Ba2PbMoO6 (I4/m) by GGA-PBEsol (remark: doubtful) => electron effective mass m* 2.04 m_e
KRhSe2 (R-3m, rhombohedral) by DFT-LDA => electron effective mass m* 0.27 m_e
ZrTiO4 (P-421m) by TASK (remark: doubtful) => electron effective mass m* 3.74 m_e
Rb2PbI4 (C2/m, monoclinic) by GGA-PBEsol => electron effective mass m* 0.47 m_e
alpha-cadmium diphosphide by HSE06 hybrid DFT => electron effective mass m* 0.49 m_e
AlGaPbBr6 (R3, rhombohedral), -0.5% uniaxial strain parallel to [11-20] by rev-vdW-DF2 => electron effective mass m* 0.45 m_e
Lu3Cu3SeS5 (P31m, trigonal), shear strain of +3% between the [1-100] and [11-20] directions by HSE06 hybrid DFT (remark: doubtful: the k-points may have missed a band edge, or a crossing of bands) => electron effective mass m* 0.72 m_e
Ba2ZnS3 (Pnma, orthorhombic), +0.8% biaxial strain parallel to (001) by r2SCAN meta-GGA => electron effective mass m* 0.58 m_e
CdMg7S6Se2 (P3m1, trigonal) by DFT-LDA => electron effective mass m* 0.23 m_e
HfZr2S5Te (P1, triclinic), +2% biaxial strain parallel to (001) by HSE06+D3 (remark: doubtful) => electron effective mass m* 0.71 m_e
Zn2SnHfO6 (R3, rhombohedral) by r2SCAN meta-GGA => electron effective mass m* 0.31 m_e
C3H7PO2 (P-1, triclinic), at 4 gigapascals by AK13 => electron effective mass m* 4.20 m_e